DFT results

Crystal; Symmetry; Method; Result
Ti6InSb2; P-62m; DFT-r2SCAN; "mean Bader charge (Ti) 0.97 e; mean Bader charge (In) -1.98 e; mean Bader charge (Sb) -1.92 e"
V2PdN; R3m; DFT-r2SCAN; "mean Bader charge (V) 1.27 e; mean Bader charge (Pd) -0.79 e; mean Bader charge (N) -1.75 e"
PaTlRb₂F₈; I4̄m2; DFT-r2SCAN; "mean Bader charge (Rb) 0.92 e; mean Bader charge (Tl) 0.91 e; mean Bader charge (Pa) 3.28 e; mean Bader charge (F) -0.75 e"
FeRb₂GeF₆; Immm; r²SCAN+U; "mean Bader charge (Rb) 0.91 e; mean Bader charge (Fe) 1.59 e; mean Bader charge (Ge) 1.55 e; mean Bader charge (F) -0.82 e"
Sr(BF4)3; P63/m; DFT-r2SCAN; "mean Bader charge (Sr) 1.80 e; mean Bader charge (B) 2.52 e; mean Bader charge (F) -0.78 e"
Sc2Po3; C2/m; r²SCAN+rVV10; "mean Bader charge (Sc) 1.62 e; mean Bader charge (Po) -1.08 e"
YSr₂NaF₈; I4̄m2; DFT-r2SCAN; "mean Bader charge (Na) 0.92 e; mean Bader charge (Sr) 1.72 e; mean Bader charge (Y) 2.41 e; mean Bader charge (F) -0.85 e"
GaPt₃La₃; C2/m; DFT-r2SCAN; "mean Bader charge (La) 1.50 e; mean Bader charge (Pt) -1.54 e; mean Bader charge (Ga) 0.14 e"
NpPbTl₂I₈; P2/m; r²SCAN+U; "mean Bader charge (Tl) 0.62 e; mean Bader charge (Pb) 1.05 e; mean Bader charge (Np) 1.94 e; mean Bader charge (I) -0.53 e"
OsAmBa₂O₆; Fm3̄m; DFT-r2SCAN; "mean Bader charge (Ba) 1.58 e; mean Bader charge (Am) 2.09 e; mean Bader charge (Os) 2.26 e; mean Bader charge (O) -1.25 e"
SnGa₃Rh₄; I4/mmm; DFT-r2SCAN; "mean Bader charge (Rh) -0.66 e; mean Bader charge (Ga) 0.62 e; mean Bader charge (Sn) 0.76 e"
Ga₂Fe₂La₂C; C2/m; DFT-r2SCAN; "mean Bader charge (La) 1.51 e; mean Bader charge (Fe) 0.02 e; mean Bader charge (Ga) -0.79 e; mean Bader charge (C) -1.48 e"
Fe₂NiCl₈; C2/m; r²SCAN+U+rVV10; "mean Bader charge (Ni) 1.18 e; mean Bader charge (Fe) 1.60 e; mean Bader charge (Cl) -0.55 e"
Mn3Pd4Pt; Cmmm; DFT-r2SCAN; "mean Bader charge (Mn) 0.89 e; mean Bader charge (Pd) -0.50 e; mean Bader charge (Pt) -0.69 e"
Au₄Sr; I4/mmm; DFT-r2SCAN; "mean Bader charge (Sr) 1.48 e; mean Bader charge (Au) -0.37 e"
MgIr3; Imm2; DFT-r2SCAN; "mean Bader charge (Mg) 1.63 e; mean Bader charge (Ir) -0.54 e"
GeOSe; I212121; DFT-r2SCAN; "mean Bader charge (Ge) 1.78 e; mean Bader charge (O) -1.25 e; mean Bader charge (Se) -0.52 e"
La₆Si₂Te₃S; C2/m; r²SCAN+rVV10; "mean Bader charge (La) 1.56 e; mean Bader charge (Si) -1.92 e; mean Bader charge (Te) -1.33 e; mean Bader charge (S) -1.51 e"
Pt₃Co; P6̄m2; DFT-r2SCAN; "mean Bader charge (Co) 0.57 e; mean Bader charge (Pt) -0.19 e"
Zn₄RhMn; Immm; DFT-r2SCAN; "mean Bader charge (Mn) 0.64 e; mean Bader charge (Rh) -0.75 e; mean Bader charge (Zn) 0.03 e"
VHg₂CsCl₈; P1̄; r²SCAN+rVV10; "mean Bader charge (Cs) 0.89 e; mean Bader charge (Hg) 0.93 e; mean Bader charge (V) 1.75 e; mean Bader charge (Cl) -0.56 e"
BaYBSe4; P21/m; r²SCAN+rVV10; "mean Bader charge (Ba) 1.48 e; mean Bader charge (Y) 1.97 e; mean Bader charge (B) 0.83 e; mean Bader charge (Se) -1.07 e"
Cr₆DyGe₆; Amm2; DFT-r2SCAN; "mean Bader charge (Dy) 1.53 e; mean Bader charge (Cr) 0.51 e; mean Bader charge (Ge) -0.76 e"
YAgSeS; R-3m; DFT-r2SCAN; "mean Bader charge (Ag) 0.32 e; mean Bader charge (Y) 2.02 e; mean Bader charge (Se) -1.02 e; mean Bader charge (S) -1.32 e"